Computed values

According to rev-vdW-DF2, the band of the Si-O stretch of OH bonded to Ru and Si (mixed with the Si-O stretch of OH bonded to Si; one mode per cell) at the reacting site before the step O-H* + O-Ru(C5H5)* → (O)2Ru* + CpH (earlier: RuCp2 binds at O-H and loses Cp as CpH) on amorphous SiO2 surface carrying 4.1 × 10¹⁴ OH/cm² (1.5 nm² surface cell) (remark: such values missed their lab check in r2SCAN+rVV10; one small patch, and a learned potential made the glass) has a harmonic wavenumber of 892 cm-1.